Simulation summary

| formula | symmetry | system | method | remark | result |
|---|---|---|---|---|---|
| AlFeNaH₆ | P312, trigonal | neutral vacant Fe site, 72-atom cell, from the pure elements | PET-OMat-S (machine-learned potential) | - | formation enthalpy 1.8 eV |
| Nb4CoAs | P4/mcc | (101) surface, 5.9 Å film | DFT (r2SCAN) | - | electronic density of states near the Fermi level (within about 0.2 eV) 0.824 states/eV per atom |
| W₂Ti | I4/mmm, tetragonal | - | HSE12s | - | calculated Eg 0.0 eV |
| In2Al3P4Sb | Cm | (010) surface, 6.1 Å film | DFT-PBEsol | - | VBM depth below vacuum 5.4 eV |
| AlZn₂Ba₂ | C2/m, monoclinic | - | DFT-PBEsol | - | cell volume per atom 28 Å3/atom |
| VPt4Pd2 | C2/m | neutral Pd-on-Pt antisite (next to 4 Pd, 6 Pt and 2 V), 28-atom cell | DFT-PBEsol | - | electronic density of states near the Fermi level (within about 0.4 eV) 1.012 states/eV per atom |
| Al₄In₂N₃P₃ | P1, triclinic | neutral In-on-Al antisite defect (site 1 of 4), 24-atom cell, from the pure elements | DFT-PBEsol | - | formation enthalpy 2.1 eV |
| (110) SnPd₅ surface | Cmme, orthorhombic | 9.1 Å film | hybrid DFT (HSE06) | - | work function Φ 4.9 eV |
| InGa2Sn | P4/nmm | - | DFT (r2SCAN) | - | cell volume per atom 23 Å3/atom |
| KRbGeI4 | Cmcm | - | PBEsol+D3 | - | calculated Eg 1.0 eV |
| (010) RaN₂ surface | C2/c, monoclinic | 4.5 Å film | hybrid DFT (HSE06) | doubtful: it includes the strain energy of another functional's geometry | surface energy σ 0.6 J/m² |
| A15 Nb₃Te | - | Ga dopant on a Nb site, 1 in 24 | DFT-PBEsol | - | electronic density of states near the Fermi level (within about 0.4 eV) 0.581 states/eV per atom |
| Mg₂Sr₂Sb₃ | P1̄, triclinic | neutral vacant Sb site (3-fold site), 28-atom cell | MS0 | - | net spin magnetisation per cell 1 μB; largest atomic spin magnetic moment 0.114 μB |
| AgBaSbSe₃ | P2₁/m, monoclinic | Pb dopant on a Sb site, 1 in 4 | r²SCAN+SOC | doubtful: it includes the strain energy of another functional's geometry | ΔE_sub -0.2 eV |
| Ag5Al7 | Pm | neutral Al vacancy (site 1 of 5), 24-atom cell, Al-rich | hybrid DFT (HSE06) | doubtful: it includes the strain energy of another functional's geometry | formation enthalpy 0.5 eV |
| trigonal NbLiO₃ | - | Ir dopant on a Nb site, 1 in 8 | hybrid DFT (HSE06) | doubtful: it includes the strain energy of another functional's geometry | ΔE_sub 8.8 eV |
| (110) ZnNiHfMg surface | F4̄3m, cubic | 11.1 Å film | DFT (r2SCAN) | - | avg. NN distance rNN 2.637 Å; film thickness (nucleus to nucleus) 9.136 Å; minimum interatomic distance 2.513 Å |
| Ru₄TaTi₃ | P4/mmm, tetragonal | neutral Ta-on-Ti antisite defect (8-fold site), 32-atom cell | r²SCAN+D3(BJ)+SOC | - | electronic density of states near the Fermi level (within about 0.4 eV) 0.672 states/eV per atom |
| AlCuCo | P2₁/m, monoclinic | neutral Cu-on-Co antisite defect, 24-atom cell, from the pure elements | hybrid DFT (HSE06) | doubtful: it includes the strain energy of another functional's geometry | formation enthalpy 0.5 eV |
| Mo₄W₂C₅Si | P3m1, trigonal | - | DFT (r2SCAN) | - | heat of formation -0.1 eV atom⁻¹ |
| AlGa₃In₄Sb₈ | Cm, monoclinic | - | hybrid DFT (HSE06) | - | calculated max. energy gap near EF 0.335 eV; calculated energy separation between the highest filled and lowest empty states 0.335 eV |
| TiNbSi4 | C2/m | - | PBEsol+DMFT | - | highest long-lived on-site d-electron moment in the paramagnetic (PM) phase 0.076 μB; maximum short-time (τ = 0) d-shell moment 1.704 μB; effective mass enhancement 1.077 |
| (001) GaAg₆Au₅ surface | Immm, orthorhombic | 6.0 Å film | DFT (r2SCAN) | doubtful | electronic density of states near the Fermi level (within about 0.2 eV) 0.373 states/eV per atom |
| Ru4Al3Ge3 | Cmmm | - | SCAN | doubtful: it includes the strain energy of another functional's geometry | heat of formation -0.5 eV atom⁻¹ |
| CdSbO2Cl | P21/m | (010) surface, 12.0 Å film | rev-vdW-DF2 | - | VBM depth below vacuum 6.1 eV |
| Zn7S6Se | Cm | neutral S vacancy (site 5 of 6), 28-atom cell, from the pure elements | optB88-vdW | doubtful: it includes the strain energy of another functional's geometry | formation enthalpy 3.6 eV |
| (100) Ni₃Rh surface | Pmmn, orthorhombic | 8.2 Å film | DFT-PBEsol | - | magnetic moment 0.8 μB per atom |
| (101) WCaO₄ surface | I4₁/a, tetragonal | 14.2 Å film | hybrid DFT (HSE06) | - | calculated smallest valence-to-conduction band gap at the same k-point 5.659 eV |
| (100) ordered Ga₀.₆Al₀.₄As surface | I4̄m2, tetragonal | 6.0 Å film | DFT-PBEsol | - | surface energy σ 0.8 J/m² |
| (100) AlCu₂Ag surface | Pmmn, orthorhombic | 4.3 Å film | DFT (r2SCAN) | - | avg. NN distance rNN 2.582 Å; film thickness (nucleus to nucleus) 2.635 Å; minimum interatomic distance 2.511 Å |
| ZnRh₄Hf₂Sc | R3̄m, rhombohedral | - | AM05 | - | electronic density of states near the Fermi level (within about 0.4 eV) 0.564 states/eV per atom |
| RuS | - | neutral vacant Ru site in a sheet, 36-atom cell | DFT-PBEsol | - | electronic density of states near the Fermi level (within about 0.4 eV) 0.326 states/eV per atom |